Calculated properties

DFT (r2SCAN) run on ReLi₂O₃ [C2/c, no. 15] finished: density = 8.22 g cm⁻³, E_hull (compound itself excluded from the hull) = 57 meV per atom, cohesive energy (E_coh) = 5.11 eV atom⁻¹
r²SCAN+rVV10 run on rhombohedral BiBa₂SbO₆ finished: density = 7.49 g cm⁻³, E_hull (compound itself excluded from the hull) = -65 meV per atom, cohesive energy (E_coh) = 5.00 eV atom⁻¹
DFT (r2SCAN) run on CoLuSi [P6̄2m, no. 189] finished: density = 8.94 g cm⁻³, E_hull (compound itself excluded from the hull) = 87 meV per atom, cohesive energy (E_coh) = 5.20 eV atom⁻¹, density of states at the Fermi level = 0.25 per eV per atom
DFT (r2SCAN) run on beta-Mg3As2 [P-3m1] finished: density = 3.49 g cm⁻³, E_hull (compound itself excluded from the hull) = 31 meV per atom, cohesive energy (E_coh) = 2.94 eV atom⁻¹; vs experiment: Mg3As2 (D5_3, Ia-3): density 3.165 g/cm³
r²SCAN+U run on CrIClF [Fddd, no. 70] finished: density = 3.85 g cm⁻³, E_hull (compound itself excluded from the hull) = 68 meV per atom
DFT (r2SCAN) run on Pt₂Li₅H₁₂ [R3̄m, no. 166] finished: density = 4.41 g cm⁻³, E_hull (compound itself excluded from the hull) = 64 meV per atom, cohesive energy (E_coh) = 2.86 eV atom⁻¹, density of states at the Fermi level = 0.08 per eV per atom
DFT (r2SCAN) run on Nb₃U [Fm3̄m, no. 225] finished: density = 11.38 g cm⁻³, E_hull (compound itself excluded from the hull) = 114 meV per atom, cohesive energy (E_coh) = 6.08 eV atom⁻¹, density of states at the Fermi level = 0.85 per eV per atom
DFT (r2SCAN) run on HfPtSn [F-43m], no spin finished: density = 12.80 g cm⁻³, cohesive energy (E_coh) = 6.19 eV atom⁻¹
r²SCAN+rVV10 run on Sn2P2S6 [P-31c] finished: density = 3.28 g cm⁻³, E_hull (compound itself excluded from the hull) = 83 meV per atom, cohesive energy (E_coh) = 3.59 eV atom⁻¹; vs experiment: Sn2P2S6 (Pc): density 3.54 g/cm³ (298 K)
DFT (r2SCAN) run on Al₈NiTi₄ [Cmmm, no. 65] finished: density = 3.82 g cm⁻³, E_hull (compound itself excluded from the hull) = 48 meV per atom, cohesive energy (E_coh) = 4.47 eV atom⁻¹, density of states at the Fermi level = 0.49 per eV per atom
DFT (r2SCAN) run on hexagonal lithium peroxide finished: density = 2.39 g cm⁻³, E_hull (compound itself excluded from the hull) = -34 meV per atom, cohesive energy (E_coh) = 3.74 eV atom⁻¹; vs experiment: density 2.3 g/cm³
r²SCAN+U run on rhombohedral perovskite AlBiO₃ finished: density = 8.47 g cm⁻³, E_hull (compound itself excluded from the hull) = 53 meV per atom; vs experiment: density 8.201 g/cm³ (perovskite, from unit-cell volume)
r²SCAN+rVV10 run on VN4Br2 [I4/mmm] finished: density = 3.45 g cm⁻³, E_hull (compound itself excluded from the hull) = 98 meV per atom, cohesive energy (E_coh) = 4.38 eV atom⁻¹
r²SCAN+U run on VCrLiO₆ [P1, no. 1] finished: density = 2.40 g cm⁻³, E_hull (compound itself excluded from the hull) = 50 meV per atom
DFT (r2SCAN) run on Bi₄Te₂O₁₆I₂Cl₂ [Cc, no. 9] finished: density = 6.45 g cm⁻³, E_hull (compound itself excluded from the hull) = -11 meV per atom, cohesive energy (E_coh) = 3.46 eV atom⁻¹
DFT (r2SCAN) run on Ba2NiTeO6 [Fm-3m] finished: density = 6.94 g cm⁻³, E_hull (compound itself excluded from the hull) = 11 meV per atom, cohesive energy (E_coh) = 4.91 eV atom⁻¹